Calculated properties

Zr6InGa (space group Pm-3)
functional: rev-vdW-DF2
DOS near E_F (about ±0.2 eV): 1.162 states/eV per atom

MgAu₂GeS₂Se₂ (space group C2, #5)
functional: GGA-PBEsol
remark: doubtful
ε(0): 10

ZnPtAs (space group F-43m), on the lattice of MgPtAs
functional: GGA-PBEsol
resistivity ρ at 300 K: 33 micro-ohm cm

gallium orthoarsenate (GaAsO₄) (space group C222₁, #20)
functional: r²SCAN
θ_D^el: 310.5 K